Within r2SCAN+D3(BJ), P incorporated on the Se sublattice (P_Se) (site 1 of 7) in W3ReSe7Te (space group Pm, no. 6) (with 14.3% phosphorus) is found to have a cell parameter a of 5.701 Å, a b lattice parameter of 3.304 Å, a length of lattice vector c of 13.17 Å, an average distance from the dopant site to its 3 nearest neighbors of 2.444 Å and an atomic volume change ΔΩ/Ω0 of -2.066 %.
Within DFT-r2SCAN, Sc3RuGa3Ge2 (space group P31m, no. 157) is found to have a cell parameter a of 6.665 Å and a length of lattice vector c of 4.061 Å.
a (100)-oriented Mn2Fe3Ni2 surface (space group C2/m, no. 12) (9.9-Å-thick slab) was studied in DFT-PBEsol (remark: not the ground state; doubtful), where its calculated VBM–CBM gap equals 0.00 eV.
Within DFT-PBEsol, a neutral missing O atom (V_O) in ScMnAsO (space group P4/nmm, no. 129) (relative to the pure elements, supercell of 32 atoms) is found to have an E_f of 4.91 eV.
a (100)-oriented Ga4Al2AsSb5 surface (space group C2, no. 5) (19.2-Å-thick slab) was studied in DFT-HSE06, where its calculated minimum direct band gap equals 1.133 eV.
Within GAM, a (10-10)-oriented MgYPd surface (space group P-62m, no. 189) (6.4-Å-thick slab) is found to have an electron work function of 3.10 eV.
Within DFT-PBEsol, the (100) surface of UCoP2 (space group P4/nmm) (7.3 Å film) is found to have an average distance from each atom to its closest neighbor of 2.406 Å, a vertical distance between the film's topmost and bottommost nuclei of 5.643 Å and a minimum atomic pair distance r_min of 2.187 Å.
Within r2SCAN+D3(BJ), neutral Ru on the Al site (Ru_Al) (site 1 of 2) in Ba2RuAlO6 (space group R-3m, no. 166) (relative to the pure elements, supercell of 40 atoms) (remark: not the ground state; doubtful: it includes the strain energy of another functional's geometry) is found to have an E_f of 5.12 eV.
Cd2Hg2MgZn5Se10 (space group Pm) was studied in DFT-PBEsol, where its mean nearest-neighbour (NN) distance of zinc for a coordination number of 4 equals 2.479 Å and its mean nearest-neighbour (NN) distance of magnesium for a coordination number of 4 equals 2.565 Å.
Within DFT-HSE06, Ta incorporated on the Ca sublattice (Ta_Ca) in CaMgLa2 (space group P4/mmm, no. 123) (substitution level 1/8) is found to have an electronic density of states near the Fermi level (within about 0.4 eV) of 0.945 states/eV per atom.
Neutral N in an interstitial position (N_i) in Ba2S (space group P4/nmm, no. 129) (supercell of 24 atoms, under barium-rich conditions) was studied in DFT-HSE06 (remark: doubtful: it includes the strain energy of another functional's geometry), where its E_f equals -1.15 eV.
Within SOGGA, neutral Hf on the Zr site (Hf_Zr) in ordered Hf0.25Zr0.75Se2 (space group R-3m, no. 166) (relative to the pure elements, supercell of 24 atoms) (remark: doubtful: it includes the strain energy of another functional's geometry) is found to have an E_f of 0.04 eV.